| crystal | symmetry | theory | remark | Ga4AsBi3–B4AsBi3 mixing energy (I-42m endmembers as reference) [meV/atom] |
|---|---|---|---|---|
| GaB3AsBi3 | Cm, #8 | LDA | doubtful: it includes the strain energy of another functional's geometry | 86.62 |